crystal	case	functional	remark	result
SiCl₂ adsorbate on (021)-oriented C49 TiSi₂ terminated by its Si plane (lattice constants a < c < b)	-	RPBE//rev-vdW-DF2	the same calculation in rev-vdW-DF2 missed its lab check	E_ads (negative if bound) -1.49 eV; formation energy relative to HCl(g), SiH₄(g) and H₂(g) -1.57 eV
CF₄/a-Al₂O₃ with 7.2 surface OH groups per nm²	molecular adsorption, coverage 0.90 nm⁻²	RPBE-D3//r²SCAN+rVV10	not checked against measurements; one small patch, and a learned potential made the glass; the surface is metastable, as it has a lower form; a bond of the surface opens	adsorption energy E_ads (negative = exothermic) -0.20 eV
1,3-cyclohexadiene/Rh(111) adsorption system	chd: 1,3-cyclohexadiene	RPBE//rev-vdW-DF2	the same calculation in rev-vdW-DF2 missed its lab check	E_ads (negative if bound) -0.70 eV; formation energy (reference species: CH₄(g), H₂(g)) 6.56 eV
ethylenediamine adsorbed on α-cristobalite SiO2(101) with 4.9 single silanols per nm²	molecular adsorption, coverage 0.61 nm⁻²	RPBE-D3//r²SCAN+rVV10	the same calculation in r2SCAN+rVV10 missed its lab check	adsorption energy E_ads (negative = exothermic) -1.06 eV
HF adsorbed on Cl-terminated Ge(100)-(2×1) with one Cl per dimer atom	molecular adsorption, coverage 0.78 nm⁻²	RPA+rSE@PBEsol//r²SCAN+rVV10	not checked against measurements	adsorption energy E_ads (negative = exothermic) -0.42 eV
NH3 adsorbed on Ru(0001) precovered with 1.3 chd per nm²	1.59 nm² cell, chd: 1,3-cyclohexadiene	RPBE//rev-vdW-DF2	the same calculation in rev-vdW-DF2 missed its lab check on clean surfaces; the search may have missed a lower arrangement of the layer	E_ads (negative if bound) -0.46 eV
SiH₂I₂ on a suspended single layer of MoS₂	molecular adsorption, coverage 0.72 nm⁻²	RPBE-D3//r²SCAN+rVV10	not checked against measurements	adsorption energy E_ads (negative = exothermic) -0.51 eV
MoOCl4 adsorbed on hydroxylated anatase TiO2(001), with 4.7 terminal OH per nm²	coverage 0.78 per nm², intact	ωB97M-V//r²SCAN+rVV10	not checked against measurements; the real surface's reconstruction is left out	adsorption energy E_ads (negative = exothermic) -1.21 eV
SiCl3CH2CHCH2 adsorbed on Si-terminated NiSi2(111)	-	optB88-vdW//rev-vdW-DF2	the same calculation in rev-vdW-DF2 missed its lab check	E_ads (negative if bound) -1.26 eV; formation energy relative to CH₄(g), SiH₄(g), HCl(g) and H₂(g) -0.95 eV
HI/TiN(100), clean surface	molecular adsorption, coverage 0.86 nm⁻²	RPBE	the same calculation in r2SCAN+rVV10 missed its lab check; the program warned about an electronic state; at best metastable, as a reacted form is lower in r2SCAN+rVV10	adsorption energy E_ads (negative = exothermic) -0.03 eV
atomic F adsorbed on Mo(111)	-	rev-vdW-DF2	this method missed its lab check	E_ads (negative if bound) -5.37 eV; formation energy (reference species: HF(g), H₂(g)) -1.48 eV
NH₃ adsorbed on Si(111)-(1×1)-H with monolayer H termination of the top Si atoms	molecular adsorption, coverage 0.87 nm⁻²	RPBE-D3//r²SCAN+rVV10	not checked against measurements	adsorption energy E_ads (negative = exothermic) -0.10 eV